* Hf₂WO₄(PO₄)₂ (Pbcn): r2SCAN meta-GGA calculated least direct gap with spin-orbit coupling 4.31 eV
* C₁₀H₄I₂ (P2₁/c): r2SCAN+rVV10 calculated least direct gap with spin-orbit coupling 2.72 eV